Computed values

trigonal Ga2AlBSb4 [P3m1, trigonal], +2% biaxial strain in the (0001) plane, other dimensions held by MACE-MPA-0 (machine-learned potential) => total energy per atom referenced to zero strain 8.477 meV/atom, mean in-plane stress σ∥ (positive = tensile) 2.413 GPa